DFT results

When Ti$_{2}$YAl$_{3}$O$_{9}$ (#65) is calculated with SevenNet-l3i5 (machine-learned potential), the lowest optical phonon at the zone centre (negative if imaginary) is -341.0 cm⁻¹.